First-principles data

thermal Ir ALD on Ir(211) using (MeCp)Ir(COD) followed by CH3OH, doses: 10 Pa for 2 s then 100 Pa for 10 s, with 5 s purges, cod: 1,5-cyclooctadiene | a mean-field microkinetic model on optB88-vdW//rev-vdW-DF2 (worse than guessing on published processes) (remark: this model missed its lab check; every site acts as a step edge in the model; the precursor already loosens a ligand as it lands; the model has no sink for the precursor's carbon, so any that stays limits growth; no growth of Ir, with solid C favoured; that may be false, as this functional puts deposition too far uphill) | net GPC (Ir, 100 °C) 0.00 atoms/nm² | net GPC (Ir, 200 °C) 0.00 atoms/nm² | net GPC (Ir, 300 °C) 0.00 atoms/nm² | net GPC (Ir, 400 °C) 0.00 atoms/nm²